DFT results

Crystal	Symmetry	Case	Method	Relative volume change [%]
Ruddlesden–Popper Sr3V2O7	-	at p = 3 GPa	r²SCAN	-1.849
α-Zn3P2	P42/nmc	at 15 GPa	r²SCAN	-13.55
Mg2In3MnS8	R-3m	at p = 1.5 GPa	r²SCAN	-1.953
Ba2GaO3Br	P4/nmm	at p = 9 GPa	HSE06	-13.74
C12H4N4S3	Pna21	at p = 1.5 GPa	r²SCAN+D3(BJ)	-8.228
Ge2Si3C2	R3m	at p = 1.5 GPa	r²SCAN	-1.302
C8H6N2O2S4	P-1	at 4 GPa	HSE06+D3	-17.91
TlPbGeO3F	P-6m2	at p = 10 GPa	HSE06	-14.92
Nb5Ge3	I4/mcm	at p = 5 GPa	r²SCAN	-2.436
InBi	P4/mmm	at 1 GPa	r²SCAN	-2.214
PbSrTi2O6	P4/mmm	at 6 GPa	r²SCAN	-2.913
ordered Tl2Se2.5Te0.5	I4/m	at p = 0.5 GPa	r²SCAN	-1.296
ordered Cd0.375Zn0.625Te	R3m	at p = 6 GPa	r²SCAN	-9.909
In2Ga2PSb3	P3m1	at p = 4 GPa	r²SCAN	-6.599
Ni2PtCu4Al3	P3m1	at p = 4 GPa	r²SCAN	-2.745
PbSn2ZnTe4	P4mm	at p = 2 GPa	r²SCAN	-4.765
V2Co4PtGeSi4	I4mm	at p = 2.5 GPa	r²SCAN	-1.102
InAl5As3P3	P3m1	at p = 1.5 GPa	HSE06	-1.809
AsCl3 (arsenic(III) chloride)	R-3	at p = 1.5 GPa	HSE06+D3	-19.55
Ti3MoCu3	R3m	at p = 1.5 GPa	r²SCAN	-1.067
Co3AsO8	R-3m	at p = 20 GPa	r²SCAN	-12.78
LaAlSiO	P63mc	at p = 7.5 GPa	HSE06	-6.705
In7GaSe4S4	P3m1	at p = 0.5 GPa	HSE06+D3	-2.088
MnFeNi6	P4/mmm	at p = 4 GPa	PBEsol	-1.809